First-principles data

KMnCl3·2H2O in P-1
functional: r²SCAN+U
elastic stiffness constant C24: 0.3 GPa
elastic stiffness constant C25: 1.4 GPa
elastic stiffness constant C26: 1.2 GPa
elastic stiffness constant C34: 1.7 GPa
elastic stiffness constant C35: 1.7 GPa
elastic stiffness constant C36: 3.0 GPa

intermetallic Y3Cu2Al7 in R-3m, rhombohedral
functional: r2SCAN
elastic stiffness constant C11: 181 GPa
elastic stiffness constant C12: 43.0 GPa
elastic stiffness constant C13: 53.7 GPa
elastic stiffness constant C33: 192 GPa
elastic stiffness constant C44: 78.8 GPa
elastic stiffness constant C14: -3.9 GPa

intermetallic GdPd2In in Fm-3m, cubic
functional: r2SCAN
elastic stiffness constant C11: 146 GPa
elastic stiffness constant C12: 92.1 GPa
elastic stiffness constant C44: 27.2 GPa

ScHf3S6 in C2/m
functional: r2SCAN
elastic stiffness constant C46: 15.8 GPa

intermetallic YMg3Cu in Cmmm, orthorhombic
functional: r2SCAN
elastic stiffness constant C44: 47.5 GPa
elastic stiffness constant C55: 55.1 GPa
elastic stiffness constant C66: 21.8 GPa

intermetallic Ti4InBi in Cmmm, orthorhombic
functional: r2SCAN
elastic stiffness constant C11: 165 GPa
elastic stiffness constant C12: 54.4 GPa
elastic stiffness constant C13: 65.9 GPa
elastic stiffness constant C22: 152 GPa
elastic stiffness constant C23: 86.0 GPa
elastic stiffness constant C33: 189 GPa

intermetallic LaPdAl4 in Cmcm, orthorhombic
functional: r2SCAN
elastic stiffness constant C44: 49.2 GPa
elastic stiffness constant C55: 71.4 GPa
elastic stiffness constant C66: 53.3 GPa

Ru2SeS3 in P21
functional: r2SCAN
elastic stiffness constant C44: 98.0 GPa
elastic stiffness constant C55: 98.0 GPa
elastic stiffness constant C66: 97.5 GPa
elastic stiffness constant C15: -3.7 GPa
elastic stiffness constant C25: -1.7 GPa
elastic stiffness constant C35: -6.6 GPa

tetragonal CsAuBr3 perovskite
functional: r²SCAN+rVV10
elastic stiffness constant C11: 35.0 GPa
elastic stiffness constant C12: 21.3 GPa
elastic stiffness constant C13: 5.6 GPa
elastic stiffness constant C33: 41.1 GPa
elastic stiffness constant C44: 6.0 GPa
elastic stiffness constant C66: 10.4 GPa

C22H24La2O16 in P-1, triclinic
functional: r²SCAN+rVV10
elastic stiffness constant C11: 42.5 GPa
elastic stiffness constant C12: 6.9 GPa
elastic stiffness constant C13: 12.2 GPa
elastic stiffness constant C22: 28.4 GPa
elastic stiffness constant C23: 15.7 GPa
elastic stiffness constant C33: 67.3 GPa

lanthanum bismuth sulfide LaBiS3 in P21/m, monoclinic
functional: r²SCAN+rVV10
elastic stiffness constant C11: 94.6 GPa
elastic stiffness constant C12: 41.6 GPa
elastic stiffness constant C13: 50.3 GPa
elastic stiffness constant C22: 119 GPa
elastic stiffness constant C23: 45.1 GPa
elastic stiffness constant C33: 112 GPa

Hf2SeS2 in Immm, orthorhombic
functional: r2SCAN
elastic stiffness constant C11: 153 GPa
elastic stiffness constant C12: 19.7 GPa
elastic stiffness constant C13: 73.7 GPa
elastic stiffness constant C22: 293 GPa
elastic stiffness constant C23: 20.1 GPa
elastic stiffness constant C33: 126 GPa

GaBi in Fmmm
functional: r²SCAN+rVV10
elastic stiffness constant C11: 60.9 GPa
elastic stiffness constant C12: 59.5 GPa
elastic stiffness constant C13: 40.9 GPa
elastic stiffness constant C22: 62.8 GPa
elastic stiffness constant C23: 39.8 GPa
elastic stiffness constant C33: 78.7 GPa

Y3Ni2Si4 in C2/m
functional: r2SCAN
elastic stiffness constant C44: 68.5 GPa
elastic stiffness constant C55: 73.8 GPa
elastic stiffness constant C66: 67.4 GPa
elastic stiffness constant C15: -20.0 GPa
elastic stiffness constant C25: -9.6 GPa
elastic stiffness constant C35: -24.6 GPa

calcium aluminum germanide Ca2AlGe2 in C2/m, monoclinic
functional: r2SCAN
elastic stiffness constant C44: 26.5 GPa
elastic stiffness constant C55: 41.7 GPa
elastic stiffness constant C66: 25.1 GPa
elastic stiffness constant C15: -0.7 GPa
elastic stiffness constant C25: 3.1 GPa
elastic stiffness constant C35: -5.8 GPa

ordered ScTe0.75Se0.25 in Cmmm, orthorhombic
functional: r2SCAN
elastic stiffness constant C11: 117 GPa
elastic stiffness constant C12: 26.6 GPa
elastic stiffness constant C13: 71.5 GPa
elastic stiffness constant C22: 153 GPa
elastic stiffness constant C23: 31.6 GPa
elastic stiffness constant C33: 109 GPa